SiO2 (silica) (P3121), decohesion between adjacent (0001) planes, α-quartz structure, cut between atomic planes 0.54 Å apart, with O outermost on both sides / r2SCAN (remark: on a k-mesh that may miss the band edges) / calculated E_g with the two halves rigidly pulled apart by 0.15 Å 6.40 eV / calculated E_g with the two halves rigidly pulled apart by 0.3 Å 5.98 eV / calculated E_g with the two halves rigidly pulled apart by 0.45 Å 5.48 eV / calculated E_g with the two halves rigidly pulled apart by 0.5 Å 5.29 eV / calculated E_g with the two halves rigidly pulled apart by 0.6 Å 4.90 eV / calculated E_g with the two halves rigidly pulled apart by 0.8 Å 4.13 eV
Pca2₁ ZrO2:N (3.12% anion-site substitution, 1.56% of O sites vacant for charge compensation), stress-free, Zr32O61N2 cell, uniform polarization reversal with the polar and spacer layers swapping roles / r2SCAN+rVV10 / mean anion–cation relative displacement 0.547 Å / average dynamical charge per anion along the switching path -2.00 e
lone Ru adatom on otherwise adsorbate-free α-Al2O3(0001) / transition-state theory on rev-vdW-DF2 with r2SCAN+rVV10's prefactor (remark: the same calculation in r2SCAN+rVV10 missed its lab check on barriers; functionals disagree on its spin) / rate constant k_hop(25 °C) per path, easiest direction 50000 s⁻¹ / rate constant k_hop(100 °C) per path, easiest direction 1.7e+06 s⁻¹ / rate constant k_hop(250 °C) per path, easiest direction 1e+08 s⁻¹ / rate constant k_hop(400 °C) per path, easiest direction 9.5e+08 s⁻¹
fourth intermediate in the aqueous cleavage of the Si-N bond of Si(NH2)3-N(SiH3)2 (a cluster model of silicon nitride) by H3PO4 with H3O⁺, 3 further explicit waters, etchant at 1 mol/L, its parts already together, associative path; at this point: adduct / B3LYP-D4/C-PCM / Si–N_LG distance (LG: leaving group) 1.802 Å
bare TiN(100), C atom (bonded to 2 H, O and C) of intact adsorbed EtOH, coverage 0.86 per nm² / r2SCAN on r2SCAN+rVV10 geometries (remark: the hole is probably overscreened in this small cell) / Bader charge of C with the core hole (hole charge included) -0.63 e / Bader electrons gained by the adsorbate upon core-hole creation (overestimates the charge transfer) 0.59
intermediate in the aqueous cleavage of the Si-O bond of Si(OSiH3)2(NH2)-OSiH3 (a cluster model of silicon oxynitride) by OH⁻, 3 further explicit waters, etchant at 1 mol/L, associative path; at this point: adduct / B3LYP-D4/C-PCM / Si–O_LG distance (LG: leaving group) 1.802 Å
Ge-O bond breaking by acid hydrolysis (H3O⁺, aqueous) in the GeCl3-OGeH3 cluster model of GeO2, 3 further explicit waters, etchant at 1 mol/L, associative path / LC-ωPBE-D3(BJ)/SMD//B3LYP-D4 (remark: this method missed its lab check) / ΔG of the product complex vs. separated reactants (25 °C) 41.5 kJ mol⁻¹
MoSi2 (molybdenum disilicide) (I4/mmm), vacancy-mediated Ni diffusion, on Mo's site, paired with a vacancy of Mo / r2SCAN (remark: not checked against measurements; an upper bound; activation energies built on it missed their lab check) / E_m in the (001) plane 6.15 eV / upper limit on the migration energy for diffusion in all three dimensions 6.40 eV / highest saddle-point energy for solute jumps, relative to the most stable solute–vacancy pair 2.90 eV
hafnon (hafnium silicate), H in an interstitial position (H_{i}), charge -1, C2h symmetry / RPBE at r2SCAN's lattice / interatomic distance d_H–Si from the defect H, averaged over 2 adjacent Si atoms 1.604 Å
amorphous In-Ga-Zn-O (In:Ga:Zn = 4:2:3), O atom (bonded to 3 In and 1 Zn; 3.65 Å from the defect) at an O vacancy (charge +2; the missing O was bonded to 2 In, 1 Ga and 1 Zn; nearest metals Zn at 2.0 Å, In at 2.2 Å, Ga at 2.3 Å, In at 2.6 Å and Zn at 3.1 Å) / LAK on r2SCAN geometries (remark: such values missed their lab check; a learned potential made the glass) / nuclear quadrupole coupling constant C_Q of ¹⁷O 1.24 MHz
acetic acid adsorbed on fluorinated β-Ga2O3(010), with 2.9 terminal F and 8.7 bridging F per nm², coverage 0.73 per nm², intact / HSE06-D3//r2SCAN+rVV10 (remark: not checked against measurements; the surface is metastable, as it has a lower form) / binding energy to the surface (negative if bound) -1.71 eV
reaction TiI4(g) + 3/2 [AlI3]2(g) + 13/2 H2(g) → Al3Ti(s) + 13 HI(g) / r2SCAN+rVV10//rev-vdW-DF2 (remark: this method missed its lab check, putting depositions too far uphill) / ΔE_rxn (electronic) 13.22 eV / reaction free energy at 200 °C with each gas at 1 bar 9.99 eV / reaction free energy at 300 °C with each gas at 1 bar 9.40 eV / reaction free energy at 400 °C with each gas at 1 bar 8.83 eV